First-principles data

crystal; method; remark; transition-state energy relative to the separately adsorbed reactants [eV]
the reaction cyclo[CCH2CH2CHCHCHCH2CH]* + O* → cyclo[CCH2CH2CCHCH2CHCH]* + OH* on Ir(100); rev-vdW-DF2; this method missed its lab check; 0.78